Computed values

HSE06 gives a Naᵢ center in α-quartz SiO₂ (charge 0, spin 1/2, about C1 symmetry, nucleus: Na with 6 O at 2.18 to 2.42 Å, part of the defect, 2.71 Å from the atom with the most spin) (remark: this charge is never the stable one) a ²³Na quadrupolar coupling constant C_Q of -4.12 MHz, an EFG asymmetry (V_xx − V_yy)/V_zz of 0.39, a spin-up minus spin-down electron count in the atom's Voronoi cell of 0.003 electrons and a s-projected spin magnetization within the atom's PAW sphere of 0.001 electrons.